formula & case & functional & remark & result \\
\hline
hydroxylated monoclinic ZrO$_2$ ($\bar{1}$11) surface with 4.5 bridging OH/nm², after uptake of 1.5 HCl/nm² & 1.33 nm² cell & r²SCAN+rVV10 & a rebuilt layer, which a real surface needn't reach; from a provisional projection & mean H-O ICOHP for added H bonded to 1 O -8.78 eV; mean ICOBI per H–O bond, added H with 1 O neighbors 0.71 \\
gas-phase dissociation BMe(NH3)⁺ → B(NH3) + CH3⁺ & - & ωB97M-V//ωB97X-D3(BJ) & not checked against measurements & energy of dissociation at 0 K 7.66 eV \\
P21/c monoclinic phase of ZrO$_2$ with In dopants at 6.25% of cation sites and charge-neutralizing O vacancies at 1.56% of sites & clamped to the polar phase's (111) plane at +2% biaxial strain, in its own lowest orientation, one quasi-random Zr30In2O63 cell & r²SCAN & not checked against measurements & mean static dielectric constant at fixed strain 21.2; static κ normal to the film at fixed strain, with the long axis about 55° and the 2-fold axis about 55° off the film normal and the normal in the obtuse angle 21.7; one third of the trace of the optical dielectric tensor 4.94; smallest eigenvalue of the static ε$_r$ tensor at zero strain change 18.0; middle eigenvalue of the static dielectric tensor at fixed strain 22.3; highest principal static relative permittivity at constant strain 23.4 \\
reaction PtBr(g) + e⁻ → Pt⁺(g) + Br⁻(g) + e⁻ & - & B2GP-PLYP-D3(BJ)//ωB97X-D3(BJ) & not checked against measurements & thermochemical onset at 0 K 8.55 eV \\
gaseous Zn(SH) & name: (sulfanyl)zinc & r²SCAN-D4//ωB97X-D3(BJ) & not checked against measurements & ionisation energy (vertical) 8.41 eV; adiabatic ionization potential 8.34 eV; vertical electron affinity EA_v 1.48 eV; EA (adiabatic) 1.65 eV; vertical electron detachment energy of the anion 1.91 eV \\
w-Ga$_{0.75}$Sc$_{0.25}$N:Al with Al at 16.7% of cation sites & stress-free, one quasi-random Ga28Sc12Al8N48 cell, uniform polarization reversal through the layered hexagonal structure & r²SCAN+rVV10 & - & spontaneous polarisation along c, taken as half the switched charge 120.6 μC/cm2; mean anion displacement relative to the cations 1.186 angstrom; effective charge per anion over the polarisation reversal path -3.00 e \\
m-hafnium oxide & point defect Zr$_{Hf}$ & G₀W₀@r²SCAN + r²SCAN relaxation energies & less sure for a partly filled d or f shell; a charge may not be stable; the host's gap may be too narrow; a doubtful quasiparticle; not converged with the cell's size; not checked against measurements & E(1-/2-) - E$_{VBM}$ 6.13 eV \\
alpha-gallium nitride & point defect Pd$_{Ga}$, net spin 3 μB at charge 0 and 2 μB at charge -1 & HISS + one-dimensional multiphonon theory with HSE06 coupling & other routes probably dominate; such values missed their lab check badly, and real capture can be far faster & direct multiphonon hole capture cross-section at 300 K, charge state -1 3.8e-24 cm² \\
substitutional N at the O site in a-InGaZnO with In:Ga:Zn = 1:3:2 & at an O site originally bonded to Ga at 1.86 Å, Ga at 1.89 Å, In at 2.19 Å & DD-PBE0 & a learned potential made the glass; not checked against measurements, and a related check on crystals missed; a single hole may be bound too weakly; one site in one model & E$_{CBM}$ - E(0/1-) 2.21 eV; E(0/1-) - E$_{VBM}$ 1.75 eV \\
antiphase boundary on (1 1 0) with displacement vector 1/2[1 -1 0] in L12 Al3Li & - & LAK + Landauer transport & the same calculation in r2SCAN missed its lab check on pure metals' clean boundaries & area-normalized resistance 0.194 fΩ m²; mean electron reflectance 14.9 %; areal Landauer conductance 0.7700 ×10¹⁵ S/m² \\
P21/c monoclinic phase of ZrO$_2$ with Bi dopants at 6.25% of cation sites and charge-neutralizing O vacancies at 1.56% of sites & stress-free, one quasi-random Zr30Bi2O63 cell & r²SCAN+rVV10 & not checked against measurements & Hill-averaged bulk modulus 152 GPa; polycrystalline shear modulus in the Hill approximation 88 GPa \\
Si(100)-(2×1) surface with one OH and one H per dimer and all OH groups aligned on one side of the row & reaction O-[C3H9Si]* + Ru(EtCp)2 → O-Ru(EtCp)* + [C3H9Si]EtCp (Ru(EtCp)2 = bis(ethylcyclopentadienyl)ruthenium) at a full inhibitor layer of (dimethylamino)trimethylsilane (bound by SiMe3(NMe2) + H* → SiC3H9* + C2H7N; 3.4 per nm²), less one molecule per cell,, 1.18 nm² cell, gas at 10 Pa & transition-state theory on rev-vdW-DF2//r²SCAN+rVV10 & not checked against measurements; from a constrained structure, not a true saddle; with estimated vibrations & decadic logarithm of the rate coefficient in s⁻¹ for reaction out of the adsorbed state at 250 °C -35.7 \\